- HfO2 in the tetragonal P42/nmc phase with 6.25% lutetium and 6.25% tantalum substitution on the cation sublattice, stress-free, one quasi-random Hf28Lu2Ta2O64 cell: r2SCAN meta-GGA (remark: not checked against measurements; the tetragonal cell is distorted, and is tetragonal only on average) min(a_pc, b_pc, c_pc) 5.076 angstrom, pseudocubic lattice parameter b_pc, with a_pc ≤ b_pc ≤ c_pc 5.076 angstrom, length of the longest pseudocubic cell edge 5.210 angstrom
- polar orthorhombic (Pca21) HfO2 with Sc on 3.12% of the cation sites and Nb on 3.12% of the cation sites, stress-free, one quasi-random Hf30ScNbO64 cell: HSE06 hybrid DFT (remark: not checked against measurements) computed band-gap energy (counting any defect levels) 4.8 eV
- bare Si(001)-(2×1) surface, biaxial strain −3.0%, reaction Sb (adatom) + Si (top layer) → Sb (top layer) + Si (adatom) (an adatom's exchange into the top layer), 2.22 nm² cell: transition-state theory on rev-vdW-DF2//r²SCAN+rVV10 (remark: not checked against measurements) decadic logarithm of the kinetic constant for passing over the barrier, k in s⁻¹, at 400 °C 5.7, decadic logarithm of the kinetic constant for passing over the barrier, k in s⁻¹, at 600 °C 7.4, decadic logarithm of the kinetic constant for passing over the barrier, k in s⁻¹, at 800 °C 8.4, decadic logarithm of the kinetic constant for passing over the barrier, k in s⁻¹, at 1000 °C 9.1
- h-BN-like AlN with 8.33% In substitution on the cation sublattice, layers constrained to be planar, stress-free, one quasi-random Al44In4N48 cell: DFT-LDA (remark: not checked against measurements) relative energy (wurtzite phase = 0) 234.2 meV per formula unit
- reaction of B(OH)2–NHSiH3 (model compound for SiBN) with HF and the H3O⁺ ion that cleaves the B–N linkage in water, 3 further explicit waters, etchant at 1 mol/L, its parts already together, associative path: r²SCAN-D4/SMD//B3LYP-D4 (remark: this method missed its lab check) Gibbs free energy of activation ΔG‡ at 25 °C for the greatest climb from the reactants or any previously reached minimum 36.9 kJ mol⁻¹, base-10 logarithm of the per-bond Eyring rate in s⁻¹ at 25 °C and a pre-associated etchant concentration of 1 mol L⁻¹ 6.3
- amorphous InGaZnO4, In atom (bonded to 4 O and 1 H; to 5 O without the defect; 1.91 Å from the defect) at an O vacancy holding one H (charge +1; as H on metal; the missing O was bonded to 1 In, 2 Ga and 1 Zn; nearest metals Zn at 2.0 Å, Ga at 2.2 Å, In at 2.3 Å, Zn at 3.3 Å and Ga at 3.4 Å): LAK on r²SCAN geometries (remark: such values missed their lab check, which had only other elements; a learned potential made the glass; includes a lasting rearrangement of the glass) ¹¹⁵In NQCC (C_Q) 131 MHz
- a shorted capacitor of tetragonal (P4mm) BaTiO3 (001) between RuO2-ended SrRuO3(001) electrodes, 17 cation planes thick, ending in BaO, cubic perovskite SrRuO3 strained to fit the film, abrupt single-domain model, with La in place of all the outermost cations at its top interface, polarized away from the top interface, reached by spontaneous reversal from the opposite polarity, planes counted from the interface that the polarization points away from: r²SCAN+rVV10 (remark: not checked against measurements) layer-resolved density of states at E_F for cation layer 13 2.3e-05 per eV per cation, layer-resolved density of states at E_F for cation layer 14 0.0039 per eV per cation, layer-resolved density of states at E_F for cation layer 15 0.00083 per eV per cation, layer-resolved density of states at E_F for cation layer 16 0.058 per eV per cation, layer-resolved density of states at E_F for cation layer 17 0.026 per eV per cation
- [ZrCl(OH)3(H2O)2] in aqueous solution, distorted octahedral, singlet: ωB97M-V/SMD//B3LYP-D4 with no outer waters q_IAO(Zr) 1.62 e, IAO charge q(Cl) of the ligand atom -0.60 e, average IAO charge per water ligand 0.16 e, average OH ligand charge (IAO) -0.45 e, most positive IAO partial charge among the hydrogen atoms 0.437 e
- gaseous IrClBr2, name: dibromochloroiridium: binary-encounter-Bethe (BEB) theory on Hartree-Fock orbitals with an ωB97M-V threshold (remark: not checked against measurements; Hartree-Fock's electronic state may differ from DFT's) total electron-impact ionization cross section at 70 eV 15.0 Å², total electron-impact ionization cross section at 100 eV 14.4 Å², total electron-impact ionization cross section at 200 eV 11.3 Å², total electron-impact ionization cross section at 500 eV 6.56 Å², total electron-impact ionization cross section at 1000 eV 3.96 Å²
- amorphous Al2O3 on amorphous InGaZnO4, mean line of the regular O atoms inside the amorphous Al2O3 in a stack: r²SCAN ΔSCF on HSE06 geometries (remark: one small model of the interface; the band offset between the layers probably has the wrong sign) O 1s CLS vs. mean BE inside a-InGaZnO4 0.54 eV
- Ge(111) surface with each topmost Ge atom bonded to one Br atom, etch step (*Ge)3GeBr + HBr(g) → (*Ge)2GeBr2 + *GeH (HBr breaking the Ge-Ge back bond), 1.25 nm² cell: HSE06-D3(BJ)//r²SCAN+rVV10 (remark: its k-points omit Γ, so the gap may be too wide) computed initial thin-slab band gap including surface states 1.68 eV, slab valence band maximum (VBM) including surface states, relative to vacuum, before reaction -6.07 eV, position of the slab's lowest empty level prior to reaction, with the vacuum level set to zero -4.39 eV, computed band gap of the thin slab at the transition state, including surface states 1.51 eV, computed HOMO–LUMO gap of the thin slab with the reaction products adsorbed, including surface states 1.52 eV
- hydroxylated α-cristobalite SiO2(101) with 4.9 single silanols per nm², reaction O-H* + SiH3(NSi2H6) → O-SiH3* + disilazane (first ligand exchange), 1.63 nm² cell: transition-state theory on HSE06-D3(BJ)//r²SCAN+rVV10 (remark: r2SCAN+rVV10 missed its lab check on barriers) log₁₀ of the first-order rate constant for reaction from the adsorbed state, in s⁻¹, at 300 °C 3.6, log₁₀ of the first-order rate constant for reaction from the adsorbed state, in s⁻¹, at 400 °C 4.7
- NH_ads + O_ads -> OH_ads + N_ads on CoSi(100) (mixed Co/Si-terminated): r²SCAN+rVV10//rev-vdW-DF2 (remark: the same calculation in rev-vdW-DF2 missed its lab check; the energy of spin polarization is rev-vdW-DF2's; the slab's lower magnetic state isn't used) activation barrier with respect to the separately adsorbed reactants 0.92 eV
- gas-phase ion-pair formation e⁻ + SiH(NHtBu) → SiH⁻ + NHtBu⁺ (rearranged) + e⁻: r²SCAN-D4//ωB97X-D3(BJ) (remark: not checked against measurements) thermochemical threshold E_th(0 K) 7.71 eV
- monoclinic ZrO2, space group P21/c, with Ga on 12.5% and Ta on 12.5% of cation sites, stress-free, one quasi-random Zr24Ga4Ta4O64 cell: r²SCAN+rVV10 beta angle of the monoclinic unit cell 98.4 degrees, cell volume per cation 34.21 Å3
- decomposition of adsorbed Ru(CH3C(CH2)C(CH2)CH2) to an adsorbed Ru atom and adsorbed CH3C(CH2)C(CH2)CH2 on the Al-terminated (100) surface of RuAl: harmonic transition-state theory on RPBE//rev-vdW-DF2 (remark: DFT didn't follow the whole path) base-10 logarithm of the forward reaction rate constant in s⁻¹ at 200 °C -0.2, base-10 logarithm of the forward reaction rate constant in s⁻¹ at 300 °C 2.3, base-10 logarithm of the forward reaction rate constant in s⁻¹ at 400 °C 4.0, log10 k_b (s⁻¹ per site, unit coverages) at 300 °C 7.0
- clean (100)-oriented TiN surface, HfCl4 adsorbed on a full inhibitor layer of acetylacetone (enol) (bound by Hacac → C5H7O2* + ½ H2; 3.4 per nm²), 1.78 nm² cell, gas at 10 Pa: transition-state theory on optB88-vdW//r²SCAN+rVV10 (remark: not checked against measurements; with estimated vibrations) log10(θ) at adsorption-desorption equilibrium for the intact molecule, 250 °C, reactions ignored -8.6
- IrF6 adsorbed on Ir(111) precovered with 5.8 CH3 per nm², 1.03 nm² cell: rev-vdW-DF2 shortest F–Ir bond length between adsorbate and surface 2.15 angstrom, d_max(Ir-F) within the adsorbate 2.00 angstrom
- gaseous Hf(OiPr)4⁺, doublet, cation of: tetraisopropoxohafnium: ωB97X-D3(BJ) charge on the Hf atom from Hirshfeld population analysis (HPA) 0.89 e, least positive Hirshfeld charge on one isopropoxo ligand -0.10 e, most positive Hirshfeld charge on one isopropoxo ligand 0.42 e, Hirshfeld spin population on the Hf atom 0.01, lowest Hirshfeld spin population on one isopropoxo ligand 0.00, highest Hirshfeld spin population on one isopropoxo ligand 0.96
- amorphous ternary oxide containing indium and zinc in a mole ratio of 1 to 1, In atom (bonded to 5 O; 3.76 Å from the defect) at an O vacancy (charge +2; the missing O was bonded to 4 In; nearest metals In at 2.1 Å, In at 2.3 Å, In at 2.3 Å, In at 2.6 Å and Zn at 3.0 Å): HSE06 on r²SCAN geometries (remark: such values missed their lab check, which had only other elements; a learned potential made the glass) ¹¹⁵In NQCC (C_Q) -205 MHz
- H_i defect in amorphous In-Ga oxide, cation ratio In:Ga = 2:1, charge +1, as a hydroxyl whose O is bonded to In at 2.19 Å, In at 2.34 Å, In at 2.49 Å, with the next O 1.89 Å from H: r2SCAN meta-GGA (remark: a learned potential made the glass; this method's wavenumbers just missed their lab check) calculated harmonic O-H stretch frequency 3467 cm-1, O–H distance 0.979 angstrom, Bader net charge on hydrogen 0.58 e
- perovskite (SrTiO3)_8 containing 4 substitutional Ca at Sr positions, one quasi-random cell, (110) film at -2% biaxial strain, space group Pm, pseudocubic axes a ≤ b: PBEsol on r²SCAN+rVV10 geometries (remark: not checked against measurements; for one orientation of the dopants) ⟨Z*_aa⟩ of Sr 2.52 e, mean Sr BEC along b 2.67 e, ⟨Z*_cc⟩ of Sr 2.46 e, ⟨Z*_aa⟩ of Ca 2.56 e, mean Ca BEC along b 2.46 e, ⟨Z*_cc⟩ of Ca 2.58 e
- one Mo atom on free-standing monolayer 1H-WSe2 with O in place of one Se of the upper face, where it lands from below: r²SCAN+rVV10 Bader partial charge of molybdenum 0.34 e, μ_Mo (Hirshfeld) 5.02 Bohr magnetons, total spin moment M_tot 6 Bohr magnetons, shortest Mo–Se distance d_min 2.83 angstrom
- dissociative electron attachment to gas-phase HfCl(NH2) producing HfCl⁻ and NH2: CCSD(T)//ωB97X-D3(BJ) (remark: not checked against measurements; the spin-orbit correction may lower a closed shell slightly too much) thermochemical threshold E_th(0 K) 4.19 eV